DFT results

compound & symmetry & system & theory & remark & number of unpaired spins in charge state 0 \\
\hline
AgIn2PSe2 & I-4m2 & Cr on In's site & r²SCAN+rVV10 with HSE06 band edges & further charges may be stable & 3 \\